According to DFT-r2SCAN, K$_2$GdScS$_4$ (space group P2/m) (remark: the magnetic order is undecided) has a largest site-resolved magnetic moment of 6.96 Bohr magnetons, a net magnetization of 0.41 T and an energy advantage of parallel spin alignment over the best alternative arrangement of -1 meV per magnetic atom.
According to DFT-r2SCAN, Ca8FeGe (space group P4/nmm) has a largest site-resolved magnetic moment of 2.74 Bohr magnetons, a net magnetization of 0.00 T, an abs(P(E$_F$)) of 0.00 % and an energy advantage of parallel spin alignment over the best alternative arrangement of -119 meV per magnetic atom.
At the DFT-r2SCAN level, Sc$_2$CoIn (space group P4/mmm) (remark: the magnetic order is undecided) shows a largest site-resolved magnetic moment of 1.58 Bohr magnetons, a net magnetization of 0.15 T, an abs(P(E$_F$)) of 9 % and an energy advantage of parallel spin alignment over the best alternative arrangement of 3 meV per magnetic atom.
At the r²SCAN+U level, InMoO$_2$ (space group R-3m) shows a largest site-resolved magnetic moment of 1.73 Bohr magnetons, a net magnetization of 0.00 T, an abs(P(E$_F$)) of 0.00 % and an energy advantage of parallel spin alignment over the best alternative arrangement of -88 meV per magnetic atom.